crystal  space group  system  theory  remark  net magnetization [μ_B/atom]
MgCdVO4  Cm, monoclinic  -  r2SCAN+D3(BJ)  -  0.14
Pd3CoAg2  P4/mmm, tetragonal  -  PBEsol  -  0.42
Fe3N2  I4/mmm, tetragonal  ε_[100] = +0.75%, uniaxial  WC  not the ground state  0.00
wolframite-type nickel(II) molybdate  -  biaxially strained by +2% in the (010) plane, cell otherwise fixed  PBEsol  not the ground state  0.33
TaRe3S4Se4  P3m1  -  LDA  -  0.00
PtNi2Co3  P4/mmm  -  r2SCAN  -  1.28
HfRuFe4  F-43m  -  PBEsol  -  1.38
YFe2GeSi  I4mm  -  rMS-RPBEl  -  0.36
Sr2Pd2Mn2Si3Ge  C2  -  HISS  -  0.86
RuAlCl6  R-3m, rhombohedral  -  r2SCAN+rVV10  not the ground state  0.00
MoTlOCl4  C2, monoclinic  +1.5% (100) biaxial strain  M05-2X  -  0.14
FeIr4Ge3  P4/mmm, tetragonal  -  LDA  -  0.40
Fe2IrZn  P4/mmm, tetragonal  -  AM05  -  1.50
β-NiMn  -  ε_[111] = +1.5%, uniaxial  WC  -  2.19
Nd2PtCu  Amm2  -  r2SCAN+SOC  -  1.82
Sc3VO6  R3, rhombohedral  -  r2SCAN  -  0.20
Fe3Ga  Immm, orthorhombic  [010] axis strained by +2%, remaining dimensions unchanged  TM  -  1.79
CrWPt8Pd2  Fmmm, orthorhombic  -  BLYP  -  0.16
ZnCrF6  R-3, rhombohedral  [0001] axis strained by +2.4%, remaining dimensions unchanged  mBJ  -  0.25
Au2MnGeS4  I-4, tetragonal  same cell size and shape as Ag2MnGeS4  r2SCAN+rVV10  -  0.00
gadox  P-3m1, trigonal  same cell size and shape as Er2O2S  HSE06  -  2.80
Sc4HfTiIn6  I4/mmm, tetragonal  +0.75% (001) biaxial strain  r2SCAN  doubtful: two programs disagree under PBEsol  0.28
TiTaCo2Ge2  P4mm  on the lattice of TiTaV2Ge2  PBEsol+SOC  -  0.19
TiVO3  R3c, rhombohedral  -  HSE06  not the ground state  0.60